DFT results

Calculations on an O atom (bonded to 3 In and 1 Zn; 2.91 Å from the defect) at an O vacancy holding two H (charge +2; as one H on metal and a hydroxyl; the missing O was bonded to 2 In and 1 Zn; nearest metals In at 2.1 Å, In at 2.1 Å, Zn at 2.6 Å, Zn at 3.6 Å and Zn at 3.6 Å) in a-InGaZnO4 at a low density of 5.53 g/cm³ with HSE06 on r2SCAN geometries (remark: such values missed their lab check; a learned potential made the glass) yield a ¹⁷O QCC (C_Q) of -1.76 MHz.